Calculated properties

We ran DFT-r2SCAN on the (110) surface of Mg4RhNi (P4/mmm) (4.4 Å film) and found that its vacuum work function is 3.77 eV. When a (112̄0)-oriented surface of AgPd (P6̄m2, #187) (5.6 Å thick) is calculated with DFT-HSE06, the density of states N(E) averaged over approximately EF ± 0.2 eV is 0.313 states/eV per atom. When Lu substituting for Zr (site 1 of 4) in Zr5Te6 (P-3m1) (1 in 15) is calculated with vdW-DF-cx (remark: doubtful: it includes the strain energy of another functional's geometry), the substitution energy E_sub is -0.20 eV. When a (101̄0)-oriented surface of PbPdLa (P6̄2m, #189) (20.1 Å thick) is calculated with DFT-PBEsol, the E_surf is 1.10 J/m^2.